With r2SCAN ΔSCF on r2SCAN+rVV10 geometries, we obtain for a C atom (bonded to 3 H and C; one of 4 alike) of intact adsorbed Si(OEt)4 on O(2×1)/Mo(110) with threefold-hollow adsorption at θ_O = 0.5 (coverage 0.89 per nm²) (remark: not checked against measurements; at best metastable, as a reacted form is lower) an initial-state part of the C 1s shift (relative to C bonded to 3 H and C in gaseous Si(OEt)4, after adding the adsorbate-free surface's work function) of 1.13 eV.